First-principles data

At the r2SCAN meta-GGA level, NpP2O7 in Pa-3 shows an electron effective mass of 5.60 m₀.

At the r²SCAN+U level, Ba₄NiOs₂O₁₂ in R3̄m shows a ρλ product along the least favorable axis of 157 ×10⁻¹⁶ Ω m² and a transport spin polarization of 100 %.